First-principles data

According to transition-state theory on ωB97M-V//r²SCAN+rVV10, H2 adsorbed on amorphous HfO2 with 6.7 OH per nm², carrying the product of Ru(tmm)(CO)3 → Ru(tmm)(CO)2* + CO (1.19 nm² cell) (remark: not checked against measurements; one patch of a glass that a learned potential made) has an Arrhenius Ea for molecular desorption at 250 °C of 0.08 eV, a log10 of the molecular desorption rate constant in s⁻¹ at 150 °C of 12.0, a log10 of the molecular desorption rate constant in s⁻¹ at 250 °C of 12.2, a log10 of the molecular desorption rate constant in s⁻¹ at 350 °C of 12.4 and a log10 of the molecular desorption rate constant in s⁻¹ at 450 °C of 12.4. At the transition-state theory on rev-vdW-DF2//r²SCAN+rVV10 level, tricarbonyl(trimethylenemethane)ruthenium adsorbed on a full inhibitor layer of (dimethylamino)trimethylsilane (bound by SiMe3(NMe2) + H* → SiC3H9* + C2H7N; 2.5 per nm²), less one molecule per cell, on α-cristobalite SiO2(101) slab terminated by single silanols at a coverage of 4.9 nm⁻² (1.63 nm² cell) (remark: not checked against measurements; with estimated vibrations) shows an Arrhenius Ea for molecular desorption at 250 °C of 0.52 eV, a log10 of the molecular desorption rate constant in s⁻¹ at 150 °C of 11.4 and a log10 of the molecular desorption rate constant in s⁻¹ at 250 °C of 12.6.